Computed values

DFT (r2SCAN) predicts that the Ga2AsSb (001)/Pb interface has an interface energy of 0.507 J/m².
DFT (r2SCAN) gives the InP (110)/PtGe2 interface an interface energy of 0.615 J/m².
DFT (r2SCAN) gives the SiGe (110)/BaSi6 interface an interface energy of 0.282 J/m².
DFT (r2SCAN) gives the SiGe (001)/Hf5Si3 interface an interface energy of 0.817 J/m².
DFT (r2SCAN) gives the AlSb (110)/Co2Si interface an interface energy of 1.21 J/m².
DFT (r2SCAN) gives the Si (111)/Ca5Ge3 interface an interface energy of 0.388 J/m².
DFT (r2SCAN) gives the Si (111)/PtGe2 interface an interface energy of 0.608 J/m².
DFT (r2SCAN) gives LaSi on Ge(001) an interface energy of -0.271 J/m².